Calculated properties

When Ni/Al(111) (single adatom, 3% biaxial compression) is calculated with transition-state theory on PBEsol with r2SCAN+rVV10's prefactor (remark: not checked against measurements), the adatom hop rate per path along the easy diffusion direction at 25 °C is 1.2e+11 s⁻¹.
We ran transition-state theory on r2SCAN+rVV10 on one Pt adatom on the H-saturated 4H-SiC(0001) surface, a single H on each topmost Si atom (remark: this method missed its lab check on barriers; it has partly or wholly broken a bond of the surface) and found that its adatom hop rate per path along the easy diffusion direction at 25 °C is 6.5e+07 s⁻¹, its adatom hop rate per path along the easy diffusion direction at 100 °C is 5.2e+08 s⁻¹, its adatom hop rate per path along the easy diffusion direction at 250 °C is 5.6e+09 s⁻¹ and its adatom hop rate per path along the easy diffusion direction at 400 °C is 2.1e+10 s⁻¹.
We ran transition-state theory on r2SCAN+rVV10 on a single B atom adsorbed on monolayer 1T-ZrS2 (remark: this method missed its lab check on barriers; may depend on the cell and k-mesh) and found that its adatom hop rate per path along the easy diffusion direction at 25 °C is 14000 s⁻¹, its adatom hop rate per path along the easy diffusion direction at 100 °C is 870000 s⁻¹, its adatom hop rate per path along the easy diffusion direction at 250 °C is 9.3e+07 s⁻¹ and its adatom hop rate per path along the easy diffusion direction at 400 °C is 1.2e+09 s⁻¹.
We ran transition-state theory on RPBE with r2SCAN+rVV10's prefactor on a single Mn adatom on Mo(110) under 3% of biaxial compression (remark: not checked against measurements) and found that its adatom hop rate per path along the easy diffusion direction at 25 °C is 1.3e+08 s⁻¹, its adatom hop rate per path along the easy diffusion direction at 100 °C is 9.2e+08 s⁻¹, its adatom hop rate per path along the easy diffusion direction at 250 °C is 8.6e+09 s⁻¹ and its adatom hop rate per path along the easy diffusion direction at 400 °C is 2.9e+10 s⁻¹.
When a single V adatom on Ta(110) is calculated with transition-state theory on r2SCAN+rVV10 (remark: this method missed its lab check on barriers), the adatom hop rate per path along the easy diffusion direction at 25 °C is 5.1e+07 s⁻¹, the adatom hop rate per path along the easy diffusion direction at 100 °C is 4.3e+08 s⁻¹, the adatom hop rate per path along the easy diffusion direction at 250 °C is 4.9e+09 s⁻¹ and the adatom hop rate per path along the easy diffusion direction at 400 °C is 1.9e+10 s⁻¹.
We ran transition-state theory on RPBE with r2SCAN+rVV10's prefactor on a lone In adatom on TiN(111) with O filling all the sites that the next N layer would occupy (remark: the same calculation in r2SCAN+rVV10 missed its lab check on barriers; an idealized termination; only a scale, as the barrier is under 3 kT) and found that its adatom hop rate per path along the easy diffusion direction at 25 °C is 4.2e+11 s⁻¹, its adatom hop rate per path along the easy diffusion direction at 100 °C is 5.1e+11 s⁻¹, its adatom hop rate per path along the easy diffusion direction at 250 °C is 6.3e+11 s⁻¹ and its adatom hop rate per path along the easy diffusion direction at 400 °C is 7.1e+11 s⁻¹.
We ran transition-state theory on RPBE with r2SCAN+rVV10's prefactor on a single Pb adatom on the Au(100) surface (remark: the same calculation in r2SCAN+rVV10 missed its lab check on barriers) and found that its adatom hop rate per path along the easy diffusion direction at 25 °C is 3800 s⁻¹, its adatom hop rate per path along the easy diffusion direction at 100 °C is 200000 s⁻¹, its adatom hop rate per path along the easy diffusion direction at 250 °C is 1.9e+07 s⁻¹ and its adatom hop rate per path along the easy diffusion direction at 400 °C is 2.3e+08 s⁻¹.
When a single Cr adatom on the Nb(110) surface is calculated with transition-state theory on r2SCAN+rVV10 (remark: this method missed its lab check on barriers), the adatom hop rate per path along the easy diffusion direction at 25 °C is 7.1e+08 s⁻¹, the adatom hop rate per path along the easy diffusion direction at 100 °C is 3.4e+09 s⁻¹, the adatom hop rate per path along the easy diffusion direction at 250 °C is 2e+10 s⁻¹ and the adatom hop rate per path along the easy diffusion direction at 400 °C is 5.4e+10 s⁻¹.
When isolated Na_ad on Cl:Si(100)-(2×1) (one Si–Cl bond per dimer atom) is calculated with transition-state theory on r2SCAN+rVV10 (remark: this method missed its lab check on barriers; may depend on the cell and k-mesh), the adatom hop rate per path along the easy diffusion direction at 25 °C is 35 s⁻¹, the adatom hop rate per path along the easy diffusion direction at 100 °C is 4900 s⁻¹, the adatom hop rate per path along the easy diffusion direction at 250 °C is 1.4e+06 s⁻¹ and the adatom hop rate per path along the easy diffusion direction at 400 °C is 3.1e+07 s⁻¹.
When a single Ge adatom on the Co(0001) surface is calculated with transition-state theory on r2SCAN+rVV10 (remark: this method missed its lab check on barriers; the prefactor is assumed, and may be tenfold off), the adatom hop rate per path along the easy diffusion direction at 25 °C is 6.5e+10 s⁻¹ and the adatom hop rate per path along the easy diffusion direction at 100 °C is 2e+11 s⁻¹.
When a single adatom of In on a one-layer-thick WSe2 sheet is calculated with transition-state theory on r2SCAN+rVV10 (remark: this method missed its lab check on barriers), the adatom hop rate per path along the easy diffusion direction at 25 °C is 1.7e+10 s⁻¹ and the adatom hop rate per path along the easy diffusion direction at 100 °C is 3.9e+10 s⁻¹.
When a single Au adatom on Cu(111) under 1.5% of biaxial compression is calculated with transition-state theory on RPBE with r2SCAN+rVV10's prefactor (remark: not checked against measurements; only a scale, as the barrier is under 3 kT), the adatom hop rate per path along the easy diffusion direction at 25 °C is 1.4e+11 s⁻¹, the adatom hop rate per path along the easy diffusion direction at 100 °C is 2.2e+11 s⁻¹, the adatom hop rate per path along the easy diffusion direction at 250 °C is 3.5e+11 s⁻¹ and the adatom hop rate per path along the easy diffusion direction at 400 °C is 4.5e+11 s⁻¹.
When an isolated gold adatom on the (111) surface of platinum subjected to 1.5% tensile biaxial strain is calculated with transition-state theory on PBEsol (remark: not checked against measurements), the adatom hop rate per path along the easy diffusion direction at 25 °C is 1.6e+08 s⁻¹, the adatom hop rate per path along the easy diffusion direction at 100 °C is 1e+09 s⁻¹, the adatom hop rate per path along the easy diffusion direction at 250 °C is 8.4e+09 s⁻¹ and the adatom hop rate per path along the easy diffusion direction at 400 °C is 2.7e+10 s⁻¹.
When an isolated gold adatom on the (111) surface of silver subjected to 3% tensile biaxial strain is calculated with transition-state theory on PBEsol with r2SCAN+rVV10's prefactor (remark: not checked against measurements), the adatom hop rate per path along the easy diffusion direction at 25 °C is 2.9e+10 s⁻¹ and the adatom hop rate per path along the easy diffusion direction at 100 °C is 6.2e+10 s⁻¹.
We ran transition-state theory on PBEsol on a single Bi adatom on the Hf(0001) surface (remark: the same calculation in r2SCAN+rVV10 missed its lab check on barriers; only a scale, as the barrier is under 3 kT) and found that its adatom hop rate per path along the easy diffusion direction at 100 °C is 4.9e+10 s⁻¹, its adatom hop rate per path along the easy diffusion direction at 250 °C is 1.2e+11 s⁻¹ and its adatom hop rate per path along the easy diffusion direction at 400 °C is 1.9e+11 s⁻¹.
We ran transition-state theory on PBEsol on a single Zr adatom on Ti(0001) (remark: the same calculation in r2SCAN+rVV10 missed its lab check on barriers; the program warned about an electronic state) and found that its adatom hop rate per path along the easy diffusion direction at 25 °C is 2.3e+10 s⁻¹.